Sc2La2Ge2N (I4/mmm, No. 139)
functional: r2SCAN+SOC
N(E) within ~0.2 eV of EF: 0.815 states/eV per atom

MoTi2C3(001) (Pnma, No. 62), t_film = 9.1 Å
functional: HSEsol
N(E) within ~0.2 eV of EF: 0.312 states/eV per atom

NiPt2PdGe2 (P3m1, No. 156)
functional: GGA-PBEsol
N(E) within ~0.2 eV of EF: 0.394 states/eV per atom
polycrystalline shear modulus in the Voigt-Reuss-Hill approximation: 52.85 GPa
E_VRH: 143.9 GPa
elastic stiffness coefficient c11: 274.7 GPa
elastic stiffness coefficient c12: 176.1 GPa
elastic stiffness coefficient c13: 136.0 GPa

Al2Ni2PtRu(110) (P4mm, No. 99), t_film = 5.9 Å
functional: r2SCAN+rVV10
N(E) within ~0.2 eV of EF: 0.916 states/eV per atom

tantalum(0001) (P63/mmc, No. 194), t_film = 13.7 Å
functional: HSE06
N(E) within ~0.2 eV of EF: 0.615 states/eV per atom

Au5Ta(10-10) (P-62m, No. 189), t_film = 17.1 Å
functional: HSE12s
N(E) within ~0.2 eV of EF: 0.388 states/eV per atom

NiRuSc2(110) (P4/mmm, No. 123), t_film = 13.5 Å
functional: LDA
N(E) within ~0.2 eV of EF: 0.604 states/eV per atom

Zr3C2O(010) (C2/m, No. 12), t_film = 14.7 Å
functional: GGA-PBEsol
N(E) within ~0.2 eV of EF: 0.345 states/eV per atom

Sc2BaAs2 (I4/mmm, No. 139)
functional: GGA-PBEsol
N(E) within ~0.2 eV of EF: 0.998 states/eV per atom
polycrystalline shear modulus in the Voigt-Reuss-Hill approximation: 24.79 GPa
E_VRH: 62.84 GPa
elastic stiffness coefficient c11: 91.27 GPa
elastic stiffness coefficient c12: 29.87 GPa
elastic stiffness coefficient c13: 26.42 GPa

NiMnYGe2 (I-4m2, No. 119)
functional: r²SCAN
N(E) within ~0.2 eV of EF: 0.355 states/eV per atom
spin polarization around the Fermi energy: -3.92 %
maximum local spin moment: 3.662 μB

Cu2Ba3Si4(110) (C2/m, No. 12), t_film = 7.7 Å
functional: r2SCAN+SOC
N(E) within ~0.2 eV of EF: 0.532 states/eV per atom

tolbachite (copper(II) chloride), isolated sheet, 5-layer-thick film
functional: rev-vdW-DF2
N(E) within ~0.2 eV of EF: 0.416 states/eV per atom
spin polarization around the Fermi energy: -11.51 %
maximum local spin moment: 0.461 μB

Ni5Si (Cmmm, No. 65)
functional: GGA-PBEsol
N(E) within ~0.2 eV of EF: 1.197 states/eV per atom
spin polarization around the Fermi energy: -18.60 %
polycrystalline shear modulus in the Voigt-Reuss-Hill approximation: 92.30 GPa
E_VRH: 245.0 GPa
maximum local spin moment: 0.123 μB
polycrystalline Poisson's ratio ν (Hill average): 0.327

Pt8W (I4/mmm, No. 139)
functional: GGA-PBEsol
N(E) within ~0.2 eV of EF: 0.898 states/eV per atom
polycrystalline shear modulus in the Voigt-Reuss-Hill approximation: 97.73 GPa
E_VRH: 264.0 GPa
elastic stiffness coefficient c11: 420.8 GPa
elastic stiffness coefficient c12: 210.4 GPa
elastic stiffness coefficient c13: 249.4 GPa

Nb4W5Mo (P4/mmm), (101) surface, 12.5 Å film
functional: r2SCAN+SOC
N(E) within ~0.2 eV of EF: 0.738 states/eV per atom

BiIn2Ti5(100) (I4/mmm, No. 139), t_film = 8.4 Å
functional: GGA-PBEsol
N(E) within ~0.2 eV of EF: 1.133 states/eV per atom

Co3W, (100)-oriented film, ~8 Å thick ({0001} of the parent hexagonal lattice), outermost Co replaced by Cu
functional: r²SCAN
N(E) within ~0.2 eV of EF: 0.775 states/eV per atom

hexagonal SnTi3(0001), t_film = 4.7 Å
functional: r²SCAN
N(E) within ~0.2 eV of EF: 1.855 states/eV per atom

CuAu2Ti(110) (P4/mmm, No. 123), t_film = 4.2 Å
functional: BEEF-vdW
N(E) within ~0.2 eV of EF: 0.675 states/eV per atom
spin polarization around the Fermi energy: 30.11 %

NiTiSc(001) (Pnma, No. 62), t_film = 7.3 Å
functional: vdW-DF2
N(E) within ~0.2 eV of EF: 1.451 states/eV per atom

Cu4PdPt5(110) (P4/mmm, No. 123), t_film = 5.8 Å
functional: GGA-PBEsol
remark: doubtful
N(E) within ~0.2 eV of EF: 1.367 states/eV per atom

V5Au (Cmmm), (100) surface, 6.5 Å film
functional: r2SCAN+SOC
N(E) within ~0.2 eV of EF: 1.284 states/eV per atom

Ga4CoRu2Sc(11-20) (R-3m, No. 166), t_film = 10.6 Å
functional: r²SCAN
N(E) within ~0.2 eV of EF: 0.541 states/eV per atom

yttrium disilicide(10-11) (P6/mmm, No. 191), t_film = 10.4 Å
functional: GGA-PBEsol
N(E) within ~0.2 eV of EF: 0.470 states/eV per atom